Computed values

Compound & Symmetry & Case & Method & Remark & Result \\
\hline
Rh$_2$Cr & I4/mmm & - & TM & - & density of states within about 0.2 eV of the Fermi level 1.016 states/eV per atom; mean Fermi velocity 4.303 10⁵ m/s \\
Al$_2$PtBa & Cmcm & - & r2SCAN meta-GGA & - & density of states within about 0.2 eV of the Fermi level 0.540 states/eV per atom \\
Ir$_3$Co & I4/mmm & at the lattice parameters of CoPt$_3$ & HSE06 hybrid DFT & - & density of states within about 0.2 eV of the Fermi level 0.557 states/eV per atom; spin polarisation near the Fermi level -16.54 %; largest spin moment on one atom 2.412 μB \\
Y3ZrRh4 & P4/mmm & -2% biaxial strain in the (001) plane & DFT (PBEsol) & doubtful: the k-mesh, or the interpolation on it, may be too coarse & density of states within about 0.2 eV of the Fermi level 0.488 states/eV per atom \\
AgY$_3$O & P4/mbm & at the lattice parameters of Y$_3$CuO & v2-sregTM & - & density of states within about 0.2 eV of the Fermi level 0.709 states/eV per atom \\
Rh$_5$Zr & Cmmm & - & r2SCAN meta-GGA & - & density of states within about 0.2 eV of the Fermi level 1.078 states/eV per atom \\
AlNi$_2$CaSi & I$\bar{4}$m2 & - & LAK & - & density of states within about 0.2 eV of the Fermi level 0.536 states/eV per atom \\
SnCd$_3$SeTe$_3$ & R3m & at the lattice parameters of Mg$_3$SnSeTe$_3$ & DFT (PBEsol) & - & density of states within about 0.2 eV of the Fermi level 0.189 states/eV per atom \\